With rev-vdW-DF2, we obtain for HfI₄ on the bare (010) surface of orthorhombic NiSi (Pnma, b the shortest lattice parameter) (coverage 0.89 per nm², intact) (remark: may include a relaxation of the slab itself; partly dissociated, with a bond stretched by over 18%; the thin slab distorts; the surface is metastable, as it has a lower form; at best metastable, as a reacted form is lower in r2SCAN+rVV10) a shortest adsorbate–surface Hf–Si distance of 2.64 Å.
Calculations on the Si-terminated HfSi(210) slab with HfI₂ adsorbed (bulk axes b < c < a) with rev-vdW-DF2 yield a shortest Hf-Si distance (adsorbate Hf, surface Si) of 2.56 Å, a shortest Hf(adsorbate)–Hf(surface) bond length of 3.06 Å, a shortest I-Hf distance (adsorbate I, surface Hf) of 3.05 Å and a d_max(Hf-I) within the adsorbate of 2.80 Å.